Computed values

r2SCAN on HSE06 geometries run on monoclinic hafnium(IV) oxide [P2_1/c], La–Li defect pair (La_Hf–Li_i), charge +1, spin 1/2, about C1 symmetry, nucleus: O with 1 Li at 2.02 Å, 2 Hf at 2.03 to 2.11 Å, 1 O at 2.13 Å and 1 La at 2.45 Å, 2.13 Å from the atom with the most spin finished: ¹⁷O NQCC = -5.19 MHz, integrated spin magnetization in the atom's Voronoi volume = 0.359 electrons
r2SCAN on HSE06 geometries run on monoclinic ZrO2 [P21/c], Pd on Zr's site, charge +1, spin 1/2, about C1 symmetry, nucleus: O with 1 Pd at 1.97 Å and 3 Zr at 2.18 to 2.32 Å, 3.97 Å from the atom with the most spin (remark: a lower, rearranged state exists) finished: ¹⁷O NQCC = -6.76 MHz, integrated spin magnetization in the atom's Voronoi volume = 0.002 electrons
r2SCAN on HSE06 geometries run on alpha-aluminum(III) oxide [R-3c], Ga–Si defect pair (Ga_Al–Si_Al), charge 0, spin 1/2, about C3 symmetry, nucleus: O with 1 Si at 1.81 Å and 2 Al at 1.83 to 1.88 Å, 2.36 Å from the atom with the most spin, mean of 3 alike (remark: this charge is never the stable one) finished: ¹⁷O NQCC = 3.58 MHz, integrated spin magnetization in the atom's Voronoi volume = 0.037 electrons